1. electron-induced cleavage of a free GeCl<sub>2</sub>(NH<sub>2</sub>)<sub>2</sub> molecule into neutral GeCl<sub>2</sub>(NH<sub>2</sub>), the NH<sub>2</sub>⁺ fragment ion and 2 outgoing electrons: ωB97M-V//ωB97X-D3(BJ) (remark: not checked against measurements) thermochemical threshold energy at 0 K 14.71 eV